{"compound": "SnBiSbTe4", "system": "sheet", "method": "LDA", "ionization potential [eV]": 5.12}